Simulation summary

amorphous ternary oxide containing indium and gallium in a mole ratio of 1 to 5, Ga atom (neighbours O at 1.83, 1.97, 1.99, 2.00, 2.08 and 2.26 Å; nearest metal Ga at 2.83 Å; 2.69 Å from the defect) at interstitial H (charge +1; as a hydroxyl; nearest metals Ga at 2.4 Å, Ga at 2.6 Å, Ga at 2.7 Å, In at 2.8 Å and In at 2.9 Å) / LAK ΔSCF on r2SCAN geometries (remark: not checked against measurements; a learned potential made the glass; without the cell's charged background, about 0.2 eV higher per unit of positive charge) / core-electron binding energy shift ΔCEBE of Ga 2p from the Ga mean in the defect-free film: -0.03 eV
amorphous Ga-Zn oxide (Ga:Zn = 5:1), Ga atom (neighbours O at 1.85, 1.86 and 1.88 Å; H at 1.55 Å; nearest metal Zn at 2.98 Å; 1.55 Å from the defect) at interstitial H (charge -1; as H on metal; nearest metals Ga at 1.5 Å, Zn at 2.0 Å, Ga at 3.0 Å, Ga at 3.3 Å and Ga at 3.3 Å) / LAK ΔSCF on r2SCAN geometries (remark: not checked against measurements; a learned potential made the glass; usually not the lowest form at this charge; includes a lasting rearrangement of the glass; without the cell's charged background, about 0.2 eV higher per unit of positive charge) / core-electron binding energy shift ΔCEBE of Ga 2p from the Ga mean in the defect-free film: -0.07 eV
amorphous Ga2O3, Ga atom (neighbours O at 1.84, 1.89, 1.94, 2.00 and 2.05 Å; nearest metal Ga at 3.04 Å; 2.52 Å from the defect) at interstitial H (charge +1; as a hydroxyl; nearest metals Ga at 2.4 Å, Ga at 2.5 Å, Ga at 3.0 Å, Ga at 3.1 Å and Ga at 3.2 Å) / LAK ΔSCF on r2SCAN geometries (remark: not checked against measurements; a learned potential made the glass; without the cell's charged background, about 0.2 eV higher per unit of positive charge) / core-electron binding energy shift ΔCEBE of Ga 2p from the Ga mean in the defect-free film: 0.41 eV